GGA-PBE run on tetragonal Na5Cl4I (P4/mmm) finished: ΔHf = -1.57 eV/atom
optB88-vdW run on orthorhombic CuCoPtNi (Pmmm) (remark: doubtful: it includes the strain energy of another functional's geometry) finished: ΔHf = 0.02 eV/atom
GGA-PBEsol run on Sr2F3Cl (R3m) finished: ΔHf = -3.56 eV/atom
GGA-PBE run on BaSrPd4P4 (C2/m) finished: ΔHf = -0.80 eV/atom
WC run on Sr2HfTiO6 (P4/mmm) (remark: doubtful: it includes the strain energy of another functional's geometry) finished: ΔHf = -3.48 eV/atom
GGA-PBEsol run on trigonal LaVTaO6 (P312) (remark: doubtful: it includes the strain energy of another functional's geometry) finished: ΔHf = -2.96 eV/atom
revPBE+D3(BJ) run on Cs2CuBiCl6 (P4/mmm) (remark: doubtful: it includes the strain energy of another functional's geometry) finished: ΔHf = -1.35 eV/atom
r2SCAN+rVV10 run on orthorhombic LaYAl2O6 (Imm2) (remark: doubtful: it includes the strain energy of another functional's geometry) finished: ΔHf = -3.74 eV/atom
MACE-MPA-0 (machine-learned potential) run on orthorhombic lithium tellurate (Li2TeO4) (Cmcm) finished: ΔHf = -1.57 eV/atom
WC run on Tl4PbTe3 (I4/mcm) (remark: doubtful: it includes the strain energy of another functional's geometry) finished: ΔHf = -0.26 eV/atom
GGA-PBEsol run on orthorhombic InGa2Sb3 (C222) finished: ΔHf = -0.09 eV/atom
GGA-PBE run on orthorhombic YNiGa3 (Cmmm) (remark: doubtful: it includes the strain energy of another functional's geometry) finished: ΔHf = -0.49 eV/atom